Simulation summary

Q: What does WC give for SrLaInO4 in I4mm, No. 107 (remark: without LO-TO splitting)?
A: The top zone-centre optical mode is 707 1/cm.

Q: What does DFT-PBEsol give for MnFeIn in Pnma, No. 62 (remark: without LO-TO splitting)?
A: The top zone-centre optical mode is 255 1/cm.

Q: What does PET-MAD-S 1.6 (machine-learned potential) give for Mg3Hg3S2Te4 in P3m1 (remark: without LO-TO splitting)?
A: The top zone-centre optical mode is 363 1/cm.

Q: What does DFT (LDA) give for NaBaHgSb in F-43m (remark: without LO-TO splitting)?
A: The top zone-centre optical mode is 128 1/cm.

Q: What does PET-OMat-S (machine-learned potential) give for CoPS in Pca21, No. 29 (remark: without LO-TO splitting)?
A: The top zone-centre optical mode is 453 1/cm.

Q: What does MACE-MPA-0 (machine-learned potential) give for Mn3Al4 in Immm, No. 71 (remark: without LO-TO splitting)?
A: The top zone-centre optical mode is 426 1/cm.

Task: estimate the EAM (force field) result for Ti2FePt9 in P4/mmm, No. 123 (remark: not the ground state; without LO-TO splitting).
Answer: top zone-centre optical mode 245 1/cm

Task: estimate the MACE-MPA-0 (machine-learned potential) result for Nb2Ta5 in I4/mmm, No. 139 (remark: without LO-TO splitting).
Answer: top zone-centre optical mode 195 1/cm

Task: estimate the PET-OMat-S (machine-learned potential) result for Hf5Ti2N3 in R-3m, No. 166 (remark: without LO-TO splitting).
Answer: top zone-centre optical mode 495 1/cm

Task: estimate the DFT-PBEsol result for Y2FeNiGe4 in Amm2 (remark: without LO-TO splitting).
Answer: top zone-centre optical mode 336 1/cm

Task: estimate the DFT-PBEsol result for Mg6STe5 in P3m1 (remark: without LO-TO splitting).
Answer: top zone-centre optical mode 370 1/cm

Task: estimate the r2SCAN+D3(BJ) result for C6H4Br2O2Se in Pc (at 2 GPa) (remark: without LO-TO splitting).
Answer: top zone-centre optical mode 3168 1/cm

Q: What does hybrid DFT (HSE06) give for LiPtPd2 in P4/mmm, No. 123 (remark: without LO-TO splitting)?
A: The top zone-centre optical mode is 354 1/cm.

Q: What does vdW-DF2 give for YAu3B2 in P6/mmm, No. 191 (remark: without LO-TO splitting)?
A: The top zone-centre optical mode is 310 1/cm.

Q: What does MACE-MPA-0 (machine-learned potential) give for Ti3VMoN5 in R3m, No. 160 (remark: without LO-TO splitting)?
A: The top zone-centre optical mode is 550 1/cm.

Task: estimate the DFT (r2SCAN) result for Ca4Au3Sb in I4/mmm (remark: without LO-TO splitting).
Answer: top zone-centre optical mode 234 1/cm